First-principles data

When tetraindium tritelluride (No. 58) is calculated with r2SCAN+rVV10, the crystal density is 6.22 g/cm^3, the signed distance to the hull of all other phases (positive above) is -1 meV/atom and the cohesive energy of the solid is 2.96 eV/atom. When Ba2Se4Th (No. 55) is calculated with r2SCAN+rVV10, the crystal density is 5.76 g/cm^3, the signed distance to the hull of all other phases (positive above) is 19 meV/atom and the cohesive energy of the solid is 5.35 eV/atom. We ran r2SCAN+rVV10 on Ba8CuIn2 (No. 12) and found that its crystal density is 4.84 g/cm^3, its signed distance to the hull of all other phases (positive above) is 36 meV/atom, its cohesive energy of the solid is 2.71 eV/atom and its DOS(E_F) is 0.61 per eV per atom. We ran r2SCAN on Mg5Tl3 (No. 65) and found that its crystal density is 6.58 g/cm^3, its signed distance to the hull of all other phases (positive above) is 11 meV/atom, its cohesive energy of the solid is 1.90 eV/atom and its DOS(E_F) is 0.34 per eV per atom. When Ca3FeGe2O8 (No. 26) is calculated with r2SCAN+U, the crystal density is 3.93 g/cm^3 and the signed distance to the hull of all other phases (positive above) is 55 meV/atom. We ran r2SCAN on AgHfRbSe3 (No. 63) and found that its crystal density is 6.32 g/cm^3, its signed distance to the hull of all other phases (positive above) is 52 meV/atom and its cohesive energy of the solid is 4.13 eV/atom. We ran r2SCAN on Fe2Ge2Tb (No. 139) and found that its crystal density is 8.26 g/cm^3, its signed distance to the hull of all other phases (positive above) is -29 meV/atom and its DOS(E_F) is 0.32 per eV per atom. When BCaO4Sc (No. 62) is calculated with r2SCAN, the crystal density is 3.29 g/cm^3, the signed distance to the hull of all other phases (positive above) is -12 meV/atom and the cohesive energy of the solid is 6.74 eV/atom. When Nb3Si2 (No. 127) is calculated with r2SCAN, the crystal density is 7.00 g/cm^3, the signed distance to the hull of all other phases (positive above) is 16 meV/atom, the cohesive energy of the solid is 6.42 eV/atom and the DOS(E_F) is 0.66 per eV per atom. We ran r2SCAN on spinel CdAl2S4 (Fd-3m) and found that its crystal density is 3.59 g/cm^3, its signed distance to the hull of all other phases (positive above) is 23 meV/atom and its cohesive energy of the solid is 4.00 eV/atom. When it is measured, the density is 3.65 g/cm³ (spinel, phase made at high pressure). We ran r2SCAN on Ba2O5Sc2 (No. 46) and found that its crystal density is 5.03 g/cm^3, its signed distance to the hull of all other phases (positive above) is 33 meV/atom and its cohesive energy of the solid is 6.33 eV/atom. We ran r2SCAN on ordered Hf0.5Zr0.5N (No. 123) and found that its crystal density is 10.47 g/cm^3, its signed distance to the hull of all other phases (positive above) is 63 meV/atom, its cohesive energy of the solid is 7.34 eV/atom and its DOS(E_F) is 0.31 per eV per atom.